Computed values

Formula; Space group; Theory; Result
Ba3Ag2Ge4; C2/m; DFT-r2SCAN; "principal component of the electric field gradient at the silver site 13.1 ×10²¹ V/m²; EFG asymmetry parameter η at the Ag site 0.19"
YFeO3; P63cm; r²SCAN+U; "principal component of the electric field gradient at the iron site -11.6 ×10²¹ V/m²; EFG asymmetry parameter η at the Fe site 0.18"
In2IrLa6Rh; R-3, #148; DFT-r2SCAN; "principal component of the electric field gradient at the indium site -1.56 ×10²¹ V/m²; EFG asymmetry parameter η at the In site 0.00; In quadrupolar coupling constant C_Q (absolute value) 29.2 MHz; maximum indium nuclear quadrupole resonance (NQR) frequency 4.87 MHz"
BaScSe2; R-3m, #166; r²SCAN+rVV10; "principal component of the electric field gradient at the barium site -8.60 ×10²¹ V/m²; EFG asymmetry parameter η at the Ba site 0.00; Ba quadrupolar coupling constant C_Q (absolute value) 49.1 MHz; maximum barium nuclear quadrupole resonance (NQR) frequency 24.5 MHz; principal component of the electric field gradient at the scandium site 0.09 ×10²¹ V/m²; EFG asymmetry parameter η at the Sc site 0.00"
BaV(SO4)2; R-3; r²SCAN+U; "principal component of the electric field gradient at the barium site 5.81 ×10²¹ V/m²; EFG asymmetry parameter η at the Ba site 0.00; Ba quadrupolar coupling constant C_Q (absolute value) 33.1 MHz; maximum barium nuclear quadrupole resonance (NQR) frequency 16.6 MHz; principal component of the electric field gradient at the vanadium site -0.60 ×10²¹ V/m²; EFG asymmetry parameter η at the V site 0.00"
Ni6GaAl2; P-3m1; DFT-r2SCAN; "principal component of the electric field gradient at the gallium site 0.10 ×10²¹ V/m²; EFG asymmetry parameter η at the Ga site 0.00; Ga quadrupolar coupling constant C_Q (absolute value) 0.433 MHz; maximum gallium nuclear quadrupole resonance (NQR) frequency 0.216 MHz; principal component of the electric field gradient at the aluminum site 0.04 ×10²¹ V/m²"
ordered LaGe0.5Si0.5; Amm2, #38; DFT-r2SCAN; "principal component of the electric field gradient at the germanium site -10.7 ×10²¹ V/m²; EFG asymmetry parameter η at the Ge site 0.54; Ge quadrupolar coupling constant C_Q (absolute value) 50.9 MHz; maximum germanium nuclear quadrupole resonance (NQR) frequency 8.29 MHz; principal component of the electric field gradient at the silicon site -3.59 ×10²¹ V/m²; EFG asymmetry parameter η at the Si site 0.78"
MgPd4Zn; C2/m; DFT-r2SCAN; "principal component of the electric field gradient at the magnesium site 0.15 ×10²¹ V/m²; EFG asymmetry parameter η at the Mg site 0.06; Mg quadrupolar coupling constant C_Q (absolute value) 0.702 MHz; maximum magnesium nuclear quadrupole resonance (NQR) frequency 0.211 MHz; principal component of the electric field gradient at the zinc site -0.87 ×10²¹ V/m²; EFG asymmetry parameter η at the Zn site 0.46"